First-principles data

Si(001)-(2×1):Cl, reaction AsH3(g) + Cl* → AsH2* + HCl(g) (exchange with a surface group; the two bonds swap partners) at a surface Ge atom next to Ge, in-plane supercell area 2.36 nm² | ωB97M-V//r2SCAN+rVV10 with a CCSD(T) cluster correction (remark: not checked against measurements; includes a rearrangement after desorption) | overall energy barrier including desorption (largest rise from any state to a later one): 0.86 eV
Ti(CH3CH(CH3)O)3 adsorbed on Si-terminated C49-TiSi2(021) (axes a < c < b) | RPBE//rev-vdW-DF2 (remark: the same calculation in rev-vdW-DF2 missed its lab check) | formation energy relative to Ti(s), CH4(g), H2O(g) and H2(g): 4.89 eV
am-InGaZnO4, O atom (bonded to 3 In and 1 Zn; 3.10 Å from the defect) at interstitial H (charge -1; as a hydroxyl; nearest metals Ga at 2.7 Å, In at 2.8 Å, In at 2.8 Å, Zn at 2.9 Å and In at 2.9 Å) | HSE06 on r2SCAN geometries (remark: such values missed their lab check; a learned potential made the glass; it may ionize in a larger cell; metals trap two of the electrons, and in HSE06 such forms are almost never as stable as charge +1) | ¹⁷O NMR quadrupolar coupling parameter C_Q: -2.66 MHz
gas-phase reaction HfCpCl3 + cyclo[OSiH2OSiH2OSiH2] → Hf(OSiH2OSiH2OSiH2Cl)CpCl2, second reactant: a molecular model of a siloxane ring of three Si; surface modeled: silica | ωB97X-D3(BJ) | length of the first reactant's hafnium–chlorine bond undergoing reaction: 2.35 Å | MBO(Hf–Cl) for the reacting bond in the first reactant: 1.10 | Hirshfeld partial charge on the Hf atom of the first reactant: 0.56 e | reacting Si-O bond distance in reactant 2: 1.64 Å | Mayer bond order of the reacting Si-O bond in the second reactant: 1.11 | Hirshfeld charge q(Si) at the reaction centre of the second reactant: 0.51 e
antiparallel bilayer of ZrS2 on GaSe midway between AbbA BaC and AbbA CbA stacking, atomic planes listed from the bottom, A/B/C for anions, layers strained to share one in-plane unit cell | DFT (LDA) (remark: not checked against measurements) | stacking energy relative to AbbA BaC: 2.98 meV per unit cell | spacing of the atomic planes bounding the van der Waals gap: 3.057 Å | potential step ΔV (upper minus lower vacuum): -130.7 mV
beta-silicon nitride, Ta_i defect, charge +1, spin 1, about S6 symmetry, nucleus: N with 3 Si at 1.71 to 1.73 Å, 4.46 Å from the atom with the most spin, mean of 6 alike | r2SCAN on HSE06 geometries | quadrupolar coupling constant CQ for nitrogen-14: -2.39 MHz | spin-up minus spin-down electron count in the atom's Voronoi cell: 0.002 electrons
gas-phase ion-pair formation e⁻ + GeMe3(StBu) → GeMe3⁺ + StBu⁻ + e⁻ | ωB97M-V//ωB97X-D3(BJ) (remark: not checked against measurements) | Eth (thermochemical, 0 K): 7.59 eV
clean Ir(111) surface, surface Ir atom (bonded to 9 Ir, and to N of the adsorbate; 0.1 Å above the adsorbate-free surface's top heavy atom; one of 2 alike) beside intact adsorbed NH2, adsorbed at an areal density of 0.98/nm² | PBEsol ΔSCF on r2SCAN+rVV10 geometries | binding energy Eb of the iridium 4f7/2 level with respect to the Fermi energy after calibration to one experimental line: 60.65 eV | iridium 4f7/2 core-electron binding energy shift (ΔCEBE) from the same level in the substrate: -0.16 eV
Pd2SrP2 [I4/mmm], r2SCAN-relaxed structure | r2SCAN + SOC + Boltzmann transport with a constant relaxation time (remark: the same calculation in r2SCAN missed its lab check on Hall coefficients for a constant mean free path; the mean Hall coefficient's sign depends on the scattering that is assumed) | ordinary RH (B ∥ a, B → 0, 295 K): -0.363 ×10⁻¹⁰ m³/C | low-field ordinary RH (295 K, H ∥ c): 0.389 ×10⁻¹⁰ m³/C | 295 K ordinary Hall coeff. (low field, avg. over directions, − for electrons, + for holes): -0.113 ×10⁻¹⁰ m³/C
Mg/Hf co-substituted wurtzite AlN with cation-site fractions of 8.33% Mg and 8.33% Hf, (0001) thin film under +1% biaxial strain, one quasirandom Al40Mg4Hf4N48 supercell | DFT-PBEsol (remark: not checked against measurements) | ε⊥^S (static, E ⊥ c): 9.01 | ε33^S (static): 11.98
wurtzite BeO with Zn on 33.3% of the cation sites, stress-free, one quasi-random Be32Zn16O48 cell | DFT (LDA) (remark: not checked against measurements) | longitudinal sound velocity v33^D: 9.08 km/s
gaseous Mo(NtBu)Cl2, name: (tert-butylimido)dichloromolybdenum | B2GP-PLYP-D3(BJ)//ωB97X-D3(BJ) (remark: not checked against measurements) | IE_ad: 7.70 eV | EA (vertical): 1.48 eV
clean Mo(110) surface, Sn atom (bonded to 4 Mo of the surface) of reacted SnCl4 (split into Sn (on Mo) and 4 × Cl (on Mo)), adsorbed at an areal density of 0.89/nm² | r2SCAN ΔSCF on r2SCAN+rVV10 geometries (remark: its lab check passed, but had no case like this; its calibration, in a metal, may not carry over; other products may be lower) | binding energy Eb of the tin 3d5/2 level with respect to the Fermi energy after calibration to one experimental line: 484.10 eV
F⁻-mediated splitting of SiH(GeH3)2-GeH3 (SiGe model cluster) at its Si–Ge bond under aqueous conditions, 3 additional explicit waters, etchant concentration 1 mol/L, associative mechanism, alternative to the lowest-energy path located | ωB97M-V/SMD//B3LYP-D4 (remark: this method missed its lab check; rough, as a constrained structure stands in for a saddle; ωB97M-V's barriers for Ge and SiGe are far above those from measured etch rates) | free energy of activation ΔG_act (25 °C, max. rise from reactants or any prior minimum): 97.6 kJ mol⁻¹
vacancy-compensated Ba-doped Pca2₁ Hf0.5Zr0.5O2, Ba on 3.12% of cation sites and vacancies on 1.56% of O sites, (111) thin film under +2% biaxial strain, one quasirandom Zr16Hf15BaO63 supercell | DFT-r2SCAN (remark: not checked against measurements) | mean strain-clamped static permittivity, electronic plus ionic: 26.9 | static dielectric constant perpendicular to the film plane at constant strain: 24.9 | average ion-clamped dielectric constant ε∞: 4.83 | long-axis (a) static dielectric constant, strain-clamped: 22.3 | static dielectric constant along b at fixed strain: 28.7 | static dielectric constant along the polar c axis at fixed strain: 29.6
cleavage of cyclo[CH(SiH2)CHCHCHCH]* to give C5H5* and SiH2* over Si-terminated IrSi(011) (unit cell with b < a < c) | r2SCAN+rVV10//rev-vdW-DF2 (remark: the same calculation in rev-vdW-DF2 missed its lab check; the saddle is mainly another motion than the bond's breaking) | Ea from the adsorbed reactant: 0.63 eV
gaseous Mo(NtBu)2(NH2)2, name: diamidobis(tert-butylimido)molybdenum | ωB97X-D3(BJ) | ZPE: 8.325 eV
exchange reaction MoOCl4(g) + AlI3(g) → MoOCl3I(g) + AlClI2(g) | ωB97M-V//ωB97X-D3(BJ) | κ_Eckart (highest TS, 100 °C): 1 | κ_Eckart (highest TS, 200 °C): 1 | κ_Eckart (highest TS, 300 °C): 1 | κ_Eckart (highest TS, 400 °C): 1
the aqueous cleavage of the Si-N bond of SiH(NH2)2-NHSiH3 (a cluster model of hydrogen-rich nitride or polysilazane) by acid hydrolysis with H3O⁺, 3 further explicit waters, etchant at 1 mol/L, an alternative to the lowest path found, associative path | ωB97M-V/C-PCM//B3LYP-D4 (remark: this method missed its lab check; ωB97M-V's Si-N barriers are far below those from measured etch rates) | free energy of activation ΔG_act (25 °C, max. rise from reactants or any prior minimum): 90.8 kJ mol⁻¹
bare copper(111) versus amorphous SiO2, OH coverage 4.1 nm⁻², initial uptake of trichloro(cyclopentadienyl)hafnium with no inhibitor, at 10 Pa precursor | transition-state theory on rev-vdW-DF2//r2SCAN+rVV10 (no better than guessing on published processes) (remark: this method missed its lab check on sticking probabilities; first steps on ideal surfaces, not a film's selectivity; one patch of a glass that a learned potential made; the limits are for a further step that takes 1 s or no time; the slab has a lower form; this approach missed its lab check on selectivity; uptake on SiO2 may be too low) | lower limit of log10 r_uptake(Cu(111)) − log10 r_uptake(SiO2) at 150 °C: -7.4 | lower limit of log10 r_uptake(Cu(111)) − log10 r_uptake(SiO2) at 250 °C: -8.1 | lower limit of log10 r_uptake(Cu(111)) − log10 r_uptake(SiO2) at 350 °C: -8.6 | maximum log10 ratio of uptake rates, Cu(111) over SiO2, at 150 °C (upper bound): 2.1 | maximum log10 ratio of uptake rates, Cu(111) over SiO2, at 250 °C (upper bound): 2.4 | maximum log10 ratio of uptake rates, Cu(111) over SiO2, at 350 °C (upper bound): 2.3
otherwise clean buckled-dimer Si(100)-p(2×2) slab with adsorbed atomic Cl, areal density of adsorbates: 0.85 nm⁻² | HSE06-D3//r2SCAN+rVV10 (remark: the same calculation in r2SCAN+rVV10 missed its lab check) | energy of adsorption, negative when adsorption is favorable: -3.99 eV | adsorption energy using one-half the total energy of free Cl2 as the zero: -2.67 eV
an adlayer of atomic P on Si-terminated hexagonal MoSi2(10-11), 1.07 nm² cell | rev-vdW-DF2 (remark: the surface itself rearranges; at best metastable in rev-vdW-DF2; lies above a mixture of thinner and denser layers in rev-vdW-DF2) | work function for an areal density of 15.9 adsorbates per nm²: 4.65 eV | mean atoms-in-molecules (Bader) net charge per adsorbate at 15.9 per square nanometre: -0.33 e
niobium arsenide (NbAs) [I4_1md], free-standing 1.77 nm thick (001) film, asymmetric slab of 12 atomic layers, Nb-terminated top surface with an ordered H adlayer at 8.3 atoms/nm², T = 300 K, transport along the lower-conductance in-plane <100> direction, projected onto atomic spheres | DFT-r2SCAN (remark: magnetic here, unlike the bulk, perhaps spuriously; functionals differ widely on its moments) | G_layer/G_total (ballistic, layer 12 from the top, As): 12.2 %
α-cristobalite SiO2(101) with 4.9 single silanols per nm², O atom (in C4H10AlO4; bonded to 2 O) of the adsorbed product of the step O-AlMe(OiPr)* + O3 → O-Al(OiPr)(CH2-OOOH)* (earlier: AlMe2(OiPr) monomer binds at O-H and loses Me as CH4), coverage 0.61 per nm² | r2SCAN ΔSCF on r2SCAN+rVV10 geometries (remark: its lab check passed, but had no case like this; the product may have lower forms) | ΔBE_initial(O 1s) vs. substrate peak: 3.53 eV
isolated neutral Mg–La atom pair, lowest-energy state found, with respect to the isolated atoms | scalar-relativistic ωB97M-V (remark: not checked against measurements) | interatomic potential at 2 Å: 4.716 eV | interatomic potential at 2.2 Å: 2.491 eV | interatomic potential at 2.4 Å: 1.198 eV | interatomic potential at 2.6 Å: 0.479 eV | interatomic potential at 2.8 Å: 0.099 eV
zinc-blende GaAs [F-43m], Ti on Ga's site, net spin 0 μB at charge +1 and 1 μB at charge 0 | DFT-r2SCAN (remark: such barriers missed their lab check, and real ones can be far lower) | classical thermal barrier for electron capture from the 1D configuration-coordinate model, starting charge state +1: 0.61 eV | Marcus barrier height for electron trapping at the defect with charge +1: 0.58 eV | Eb,p (classical, CC diagram, q = 0 before capture): 0.20 eV | activation barrier for capture of a hole at charge 0, Marcus model: 0.19 eV
cubic boron arsenide, Al_i defect, charge state +1 | DFT-PBEsol (remark: rough, as its electronic state depends on the k-points; the force constants are rough) | spring constant along the Al–B axis for each of the 4 nearest B atoms: 6.7 eV/Å² | spring constant along the Al–As axis for each of the 6 nearest As atoms: 5.6 eV/Å²
zinc-blende GaP [F-43m], Si on Ga's site next to interstitial H, in its lowest form at each charge | DFT-HSE06 (remark: the pair may not be bound; not checked against measurements) | (+2/0) charge transition level above the VBM at -1.5% hydrostatic volume change: 0.557 eV | (+2/0) charge transition level above the VBM at +1.5% hydrostatic volume change: 0.654 eV | Ev-referenced +2/0 charge-state transition energy at -2% biaxial strain in the (001) plane, most favourable orientation: 0.469 eV | Ev-referenced +2/0 charge-state transition energy at +2% biaxial strain in the (001) plane, most favourable orientation: 0.566 eV | Fermi level above EV at which the stable charge state changes between +2 and 0, for the lowest-energy defect orientation at -1% strain under uniaxial stress along [110]: 0.531 eV | Fermi level above EV at which the stable charge state changes between +2 and 0, for the lowest-energy defect orientation at +1% strain under uniaxial stress along [110]: 0.604 eV
bixbyite In2O3 [Ia-3], Zr on In's site, C2-symmetric In site, charge +1, no free-carrier scattering, 1e20 defects/cm³ | r2SCAN + T-matrix and Boltzmann transport (remark: this method missed its lab check on dopants that give free carriers; the defect's scattering is probably a little low) | κL at 200 K: 22.5 W/(m·K) | κL at 400 K: 9.49 W/(m·K) | κL at 600 K: 6.27 W/(m·K)
reaction AlH3* + ScBr3* → AlH3Br* + ScBr2* on the Al/Sc-terminated Al3Sc(111) surface | RPBE//rev-vdW-DF2 (remark: the saddle is only one stage's, and another may be higher; DFT didn't follow the whole path; the top lies below the separated reactants or products) | energy barrier measured from the isolated adsorbed reactants: 0.58 eV
hafnium oxide (HfO2) [Pca2_1], B_i defect, lowest-energy structure on the migration pathway | DFT-r2SCAN (remark: a rival form or path lies close; not checked against measurements) | Ω_rel for q = +3 with EF at the valence-band maximum: 8.9 Å^3 | relaxation volume at charge +3, Fermi level at the bottom of the conduction band: 14.2 Å^3
cyclo[CCHCHCHCH](a) → cyclo[CCCHCHCH](a) + H(a) step on a TaSi2(10-12) slab with Si termination | r2SCAN+rVV10//rev-vdW-DF2 (remark: the same calculation in rev-vdW-DF2 missed its lab check) | Ea from the adsorbed reactant: 1.00 eV